Calculated properties

Q: What does LAK on r²SCAN geometries give for an O atom (bonded to 2 Ga and 1 Zn; 3.51 Å from the defect) at interstitial H (charge -1; as a hydroxyl; nearest metals Ga at 2.4 Å, Ga at 2.4 Å, Zn at 2.6 Å, Ga at 3.2 Å and Ga at 3.3 Å) in amorphous InGaZnO4 quenched at 3 K/ps (remark: such values missed their lab check; a learned potential made the glass; it may ionize in a larger cell; metals trap two of the electrons, and in HSE06 such forms are almost never as stable as charge +1)?
A: The C_Q(¹⁷O) is 5.16 MHz.

Task: estimate the PBEsol on r²SCAN geometries result for Ta at an interstitial site (Ta_i) in Ti2CN [I41/amd, tetragonal] (ordered alloy) (remark: not checked against measurements; it pushes an atom of Ti off its site).
Answer: solution energy of Ta relative to bulk Ta 8.85 eV